According to rev-vdW-DF2, monoclinic Zr₂HfS₄Se₂ [Cm] (on the lattice of Zr2TiS4Se2) has a theoretical energy gap of 0.34 eV.